Computed values

compound; system; theory; remark; transition level (+/-) above Ev [eV]; ∂(ε(+1/-1) − E_VBM)/∂P [meV/GPa]; rate of change with pressure of EC − ET for the (+1/-1) level [meV/GPa]
4H-SiC; O_i–As_Si pair, in its lowest form at each charge; r2SCAN meta-GGA; not checked against measurements; 1.69; -1; 3